Calculated properties

PBE run on ordered Sr0.5Ca0.5O (space group R-3m), phosphorus-on-oxygen substitution, 1 in 14 finished: total spin magnetic moment of the cell = 1 μB, largest single-site spin moment (m_max) = 0.778 μB
PBE run on WMoSe2Te2 (space group Pm) finished: near-Fermi-level density of states (DOS, window half-width ≈ 0.4 eV) = 0.303 states/eV per atom
PBE run on YNbO4 (space group P2/c) (remark: doubtful: it includes the strain energy of another functional's geometry) finished: E_form = -3.19 eV/atom
HSE06 run on Sb2Te3 (space group R-3m), isolated sheet, 2 layers finished: valence band maximum below the vacuum level = 4.82 eV
PBEsol run on Ce2ZrS6 (space group P-3m1), neutral zirconium vacancy, 36-atom cell, from the pure elements finished: formation energy = 5.91 eV
r²SCAN+rVV10 run on r-BN (space group R3m), isolated sheet, 3 layers (remark: doubtful) finished: valence band maximum below the vacuum level = 5.86 eV
PBE run on ZrPtSe2Te2, isolated sheet (remark: doubtful: the average over energy may be far from the value at the Fermi level itself, and can even change the other way) finished: near-Fermi-level density of states (DOS, window half-width ≈ 0.4 eV) = 0.209 states/eV per atom
PBEsol run on Pd2InSb (100) (space group Pmn2_1), 5.9 Å film finished: calculated band gap = 0.00 eV
PBE+D3 run on Si6CN7 (space group Pm), close pair finished: total spin magnetic moment of the cell = 2 μB, largest single-site spin moment (m_max) = 0.865 μB
PBE run on Sb2SSeTe (010) (space group P2_1/m), 6.1 Å film (remark: doubtful: the cell's symmetry or starting geometry may have kept it from a lower structure) finished: valence band maximum below the vacuum level = 4.80 eV
HSE06@PBE run on ordered Ge0.625Si0.375 (space group P3m1), neutral oxygen interstitial, 48-atom cell finished: calculated largest gap near EF = 0.707 eV, calculated E_LUMO − E_HOMO = 0.707 eV
PET-OMAD-S (machine-learned potential) run on AgGaSeTe (010) (space group Cm), 7.9 Å film (remark: doubtful: the cells may differ in a second way, such as a distortion that only some of them made, so their differences needn't come from the stated change) finished: surface energy = 0.29 J/m2
r²SCAN+D3(BJ) run on MoSeTe (space group Pmn2_1) finished: mean atomic volume = 24.0 A^3/atom
PBEsol run on Na6SbBi (11-20) (space group P-6m2), 10.7 Å film finished: electron affinity χ = 3.16 eV
PBEsol run on C15 ZrV2, hafnium-on-zirconium substitution, 1 in 8 finished: near-Fermi-level density of states (DOS, window half-width ≈ 0.4 eV) = 1.799 states/eV per atom
PBE0@PBE run on B2 KCl (110), 13.2 Å film finished: valence band maximum below the vacuum level = 6.96 eV; vs experiment: KCl (Fm-3m): ionisation energy = 8.72 eV (photoelectric threshold)
PBE run on Ta (110) (space group Im-3m), 16.3 Å film finished: work function φ = 4.28 eV; vs experiment: work function = 4.8 eV (bcc, single crystal, (110) face, thermionic emission)
LAK run on PdPtSiGe (space group Pmc2_1) finished: near-Fermi-level density of states (DOS, window half-width ≈ 0.4 eV) = 0.250 states/eV per atom
r2SCAN run on Ti4CN3 (space group P4/mmm), (110) surface, 8.5 Å film finished: work function φ = 3.03 eV
PBEsol run on SnSiGe2 (space group P3m1), Bi substituting for Sn (site 3 of 3), 1 in 9 finished: lattice parameter a = 4.149 Å, length of lattice vector c = 20.27 Å, doped-site bond distance d_avg, averaged over the 4 nearest neighbours = 2.715 Å, per-atom volume change ΔV/V0 = 1.135 %
MS2 run on InAlAs2 (space group P3m1), (11-20) surface, 8.3 Å film (remark: doubtful: it includes the strain energy of another functional's geometry) finished: surface energy = 0.58 J/m2
PBE run on CuPt-ordered GaP0.5As0.5 (space group R3m), neutral phosphorus on the gallium site (next to 1 As and 3 P), 28-atom cell, from the pure elements finished: formation energy = 2.54 eV
r²SCAN+D3(BJ) run on NbMoSSe3 (space group P3m1), chlorine-on-sulfur substitution (next to 3 Nb), 1 in 6 finished: lattice parameter a = 3.343 Å, length of lattice vector c = 25.53 Å, doped-site bond distance d_avg, averaged over the 3 nearest neighbours = 2.545 Å, per-atom volume change ΔV/V0 = 0.014 %
PBE run on MoSi2-type Hf2Cu, titanium-on-hafnium substitution, 1 in 18 finished: substitutional energy = 0.19 eV
PBE+D3(BJ) run on In2GaSe3 (space group Cm), isolated sheet, 2 layers finished: orientationally averaged effective hole mass (harmonic average) = 2.058 m_0
PBE0@PBE run on rock-salt PbSe (001), 9.3 Å film finished: valence band maximum below the vacuum level = 5.11 eV
PET-MAD-S 1.6 (machine-learned potential) run on L12 PdAu3 (111), 4.7 Å film finished: surface energy = 1.06 J/m2
r2SCAN run on Ru3Pt (100) (space group Imm2), 4.1 Å film finished: calculated band gap = 0.00 eV
revPBE run on ordered Al0.75In0.25N (space group Pmmm) finished: mean atomic volume = 9.8 A^3/atom
PBEsol run on NbTiO4 (100) (space group Cmmm), 10.0 Å film (remark: doubtful: it includes the strain energy of another functional's geometry) finished: surface energy = 1.05 J/m2
HSE06@PBE run on rock-salt SrS (110) (space group Fm-3m), 4.2 Å film finished: valence band maximum below the vacuum level = 5.30 eV
optB88-vdW run on CdI2-type PtSe2, sulfur-on-selenium substitution, 1 in 18 finished: near-Fermi-level density of states (DOS, window half-width ≈ 0.4 eV) = 0.242 states/eV per atom